DFT results

compound & symmetry & case & functional & remark & result \\
\hline
Ta2LuLaN4O2 & Fmm2, orthorhombic & - & DFT (PBEsol) & - & hole mass (harmonic mean over directions) 0.401 m_e; median energy of the optical transitions 4.355 eV \\
Sc2FeVO6 & R3 & -0.8% biaxial strain in the (0001) plane & DFT (PBEsol) & doubtful & magnetic moment 0.3 μB/atom \\
C22H12S2 & P21 & - & SCC-DFTB+LJ (tight binding) & - & hole mass (harmonic mean over directions) 3.490 m_e \\
ordered Sn0.2Ge0.8 & R-3m, rhombohedral & - & DFT (PBEsol) & - & theoretical band gap 0.0 eV \\
WIrCo2 & Cmcm & - & DFT (PBEsol) & - & density of states within about 0.2 eV of the Fermi level 0.792 states/eV per atom; spin polarisation near the Fermi level 0.97 %; largest spin moment on one atom 0.284 μB \\
TiSe2 & R3m, rhombohedral & 0.5 GPa & DFT-LDA & - & density of states within about 0.2 eV of the Fermi level 0.650 states/eV per atom; mean Fermi velocity 1.853 10⁵ m/s \\
In6P3AsSb2 & P3m1, trigonal & uniaxial strain ε = +2% along [0001] & HSE06 hybrid DFT & - & theoretical band gap 0.0 eV \\
ordered Cu2GeTe0.5S0.5Se2 & Cm, monoclinic & -2% (010) biaxial strain & HSE06 hybrid DFT & - & longest distance from Te to its first shell of neighbours 2.617 Å; strain normal to the (010) plane 1.631 % \\
In2Al3BN6 & R3 & - & r2SCAN meta-GGA & - & theoretical band gap 1.9 eV \\
GeSiC & I41md & - & HSE06 hybrid DFT & - & formation energy 0.4 eV/atom \\
Sn3Cd5 & P4/mmm, tetragonal & cell parameters taken from In5Sn3 & HSE06 hybrid DFT & doubtful: it relaxed to a cell whose proportions differ from the given one's by over 8% & density of states within about 0.2 eV of the Fermi level 0.382 states/eV per atom \\
thortveitite-type In2Si2O7 & - & -4.5% (010) biaxial strain & DD-RSH-CAM & - & theoretical band gap 6.6 eV \\
Co2PtNi & Amm2 & -4.5% biaxial strain in the (100) plane, other dimensions held & SOGGA & doubtful: the average over energy may be far from the value at the Fermi level itself, and can even change the other way & density of states within about 0.2 eV of the Fermi level 0.964 states/eV per atom; spin polarisation near the Fermi level -59.33 % \\
Cd2Cu2Ba2Te5 & P1, triclinic & 1 GPa & HSE06 hybrid DFT & - & theoretical band gap 1.6 eV \\
InCr5V6 & Immm, orthorhombic & cell parameters taken from V6Cr5Al & r2SCAN meta-GGA & doubtful: the average over energy may be far from the value at the Fermi level itself, and can even change the other way & density of states within about 0.4 eV of the Fermi level 0.816 states/eV per atom \\
Sr3BiO6 & R-3 & - & r2SCAN meta-GGA & - & volume 17 Å³/atom \\
IrFeTi2 & P4/mmm, tetragonal & - & SevenNet-l3i5 (machine-learned potential) & - & bulk modulus 214 GPa \\
PbPt10Si & Pmmm, orthorhombic & - & DFT (PBEsol) & - & bulk modulus 242 GPa \\
Ge4Te3Se & Pm-3m & - & MACE-MPA-0 (machine-learned potential) & without LO-TO splitting & highest zone-center phonon 92 cm-1 \\
Re2WS2Se2Te2 & P3m1, trigonal & - & rVV10 & - & volume 22 Å³/atom \\
Ni2Ag2W & C2/m, monoclinic & - & r2SCAN meta-GGA & - & volume 14 Å³/atom \\
C3H7NO2Te & P212121 & - & r2SCAN+D3(BJ)-ATM & - & electron effective mass 2.09 m_e \\
SnFI & Pnma, orthorhombic & - & HSE06 hybrid DFT & - & theoretical band gap 2.9 eV \\
Mn3Si2 & R-3m, rhombohedral & - & SCAN+rVV10 & doubtful: it includes the strain energy of another functional's geometry & formation energy -0.1 eV/atom \\